{"compound": "4H-SiC", "space_group": "P6₃mc, no. 186", "system": "complex of As on the Si site and the Si vacancy, 4H polytype, charge -2, spin 1/2, on the quasi-cubic site of Si and the quasi-cubic site of Si, about C1 symmetry, nucleus: C with 4 Si at 1.87 to 1.91 Å, 2.92 Å from the atom with the most spin", "method": "r2SCAN on HSE06 geometries", "remark": "in a test radical the isotropic part was over 25% off the all-electron value", "isotropic ¹³C hyperfine coupling a [MHz]": 18.5, "axial ¹³C hyperfine coupling b (A∥ = a + 2b) [MHz]": 3.55}
{"compound": "cubic diamond (C)", "system": "substitutional Cu, charge 0, spin 3/2, about Td symmetry, nucleus: C with 4 C at 1.53 to 1.54 Å, 5.05 Å from the atom with the most spin, mean of 12 alike", "method": "r2SCAN on HSE06 geometries", "remark": "in a test radical the isotropic part was over 25% off the all-electron value", "isotropic ¹³C hyperfine coupling a [MHz]": 1.72, "axial ¹³C hyperfine coupling b (A∥ = a + 2b) [MHz]": 0.46}